Computed values

| compound | space group | case | measured | method | result |
|---|---|---|---|---|---|
| PbFCl-type CaHCl | P4/nmm, #129 | - | density 2.45 g/cm³ (PbClF type, 298 K) | hybrid DFT (HSE06) | theoretical minimum direct energy gap 5.03 eV; density ρ 2.51 g/cm3; energy relative to competing phases -16 meV per atom |
| CaSi2CN2 | Cm, #8 | - | - | DFT (r2SCAN) | G 110 GPa; elastic modulus 277 GPa |
| Sr2TiIrO6 | C2/m | - | - | DFT (r2SCAN) | volume per atom 12.1 Å3/atom |
| BPO4 | P61, #169 | - | - | DFT (r2SCAN) | heat of formation -2.46 eV per atom |
| EuBaLi2Sb2 | P-3m1, #164 | - | - | r2SCAN+rVV10 | density ρ 5.29 g/cm3; energy relative to competing phases 5 meV per atom; cohesive energy E_c 3.37 eV per atom; N(E_F) 0.10 per eV per atom |
| Cr2Li2Si2O11 | P1, #1 | compare: mixture | - | RPBE | RPBE equilibrium volume 15.39 Å3/atom; E_form (GGA-RPBE) -2.113 eV per atom |
| Heusler SnCaLi2 | - | - | - | DFT-PBE | volume per atom 20.9 Å3/atom |
| cryolite-type LuNa3F6 | - | - | - | DFT (r2SCAN) | volume per atom 13.7 Å3/atom |
| ZnNa2O2 | Pbcn, #60 | - | - | DFT (r2SCAN) | density ρ 3.68 g/cm3; energy relative to competing phases -2 meV per atom; cohesive energy E_c 3.40 eV per atom |
| Mg3Ni4O8 | R-3m | - | - | r2SCAN+U | magnetic moment 0.00 Bohr magnetons per atom |
| HfFr2Cl6 | Fm-3m, #225 | - | - | HSEsol | theoretical minimum direct energy gap 5.59 eV; density ρ 4.69 g/cm3; energy relative to competing phases -67 meV per atom |
| CdCl2-type CdBr2 | - | - | band gap 4.5 eV | HSE06+D3 | theoretical band gap E_g 4.05 eV |
| RbAuCl4 | I4/mcm | - | - | r2SCAN+rVV10 | magnetic moment 0.00 Bohr magnetons per atom |
| RuCoP | F-43m, #216 | - | - | DFT (LDA) | heat of formation -0.51 eV per atom |
| CrSeCl | R3m, #160 | - | - | DFT (r2SCAN) | volume per atom 22.0 Å3/atom |
| Cu3BaO4 | Cmmm, #65 | - | - | r2SCAN+rVV10 | G 41 GPa; elastic modulus 107 GPa |
| AuSiAs | Cc, #9 | - | - | r2SCAN+rVV10 | bulk elastic modulus 92 GPa |
| Sn3CoFe2 | Cmmm, #65 | - | - | DFT-PBE | density ρ 8.23 g/cm3; energy relative to competing phases 18 meV per atom; cohesive energy E_c 4.07 eV per atom; N(E_F) 0.70 per eV per atom |
| MnBO3 | Pnma, #62 | - | - | r2SCAN+U | theoretical band gap E_g 0.27 eV |
| InYTe2 | R-3m, #166 | - | - | hybrid DFT (HSE06) | theoretical band gap E_g 0.48 eV |
| Gd2Lu3Pb3 | P63/mcm | - | - | DFT (r2SCAN) | volume per atom 28.5 Å3/atom |
| SbAsTeSe2 | P1, #1 | - | - | r2SCAN+D4 | volume per atom 30.2 Å3/atom |
| MnSeO4·H2O | C2/c | - | - | r2SCAN+U+rVV10 | volume per atom 11.2 Å3/atom |
| MnSr3AsF5 | R3m, #160 | - | - | r2SCAN+U | magnetisation with non-collinear order allowed 0.00 T; ΔE = E(FM) − E(lowest order, noncollinear included) 96 meV per magnetic atom |
| SrPSe3 | P21/c, #14 | - | - | DFT-PBE | heat of formation -0.97 eV per atom |
| In2BaAs2 | P2/m, #10 | - | - | hybrid DFT (HSE06) | theoretical band gap E_g 0.70 eV |
| SnIrHfLi | F-43m, #216 | - | - | DFT (r2SCAN) | density ρ 12.43 g/cm3; energy relative to competing phases -100 meV per atom; cohesive energy E_c 5.39 eV per atom |
| Sr4Mn7As6Se2 | Cm | transition: Néel | - | r2SCAN linear response | linear-response Curie–Weiss temperature Θ_CW -1349 K |
| Fe2MnCoO6 | Ibca, #73 | - | - | r2SCAN+U | theoretical minimum direct energy gap 1.03 eV |
| CrMn2O4 | Imma, #74 | - | - | r2SCAN+U | heat of formation -2.18 eV per atom |
| U2Na15P3 | P-3m1, #164 | - | - | DFT (r2SCAN) | density ρ 2.13 g/cm3; energy relative to competing phases 61 meV per atom; cohesive energy E_c 2.16 eV per atom; N(E_F) 0.54 per eV per atom |
| Ta3Nb3Sn2 | R32 | - | - | DFT-PBE | heat of formation -0.10 eV per atom |